AgSnInSe3 in Cmcm by DFT-HSE06 → calculated band gap 1.41 eV
BaMgH<sub>4</sub> in Cmcm by DFT-HSE06 → calculated band gap 3.26 eV